- SrMgNiGa (R3m): SevenNet-l3i5 (machine-learned potential) G_VRH 20.36 GPa, Hill Young's modulus EH 53.30 GPa, c11 103.5 GPa, c12 42.65 GPa, c13 27.29 GPa, c33 50.77 GPa
- CrFe2O5 (C2/c, No. 15), neutral Vac_{O} defect (next to 1 Cr and 3 Fe), calculated in a cell of 48 atoms: hybrid DFT (HSE06) (remark: doubtful: the cells may be in different spin or electronic states, so their differences needn't come from the stated change) net μ_spin per cell 2 Bohr magnetons, largest on-site spin moment 2.605 Bohr magnetons
- Hg3STe2 (Imm2, No. 44), (100) face, thickness t = 4.5 Å: DFT (r2SCAN) IP 5.39 eV
- AgAu4Sn3Sr2 (P-4m2, No. 115), neutral Sr_{Sn} defect (5-fold site), calculated in a cell of 30 atoms: r²SCAN+SOC density of states within about 0.4 eV of the Fermi energy 0.346 states/eV per atom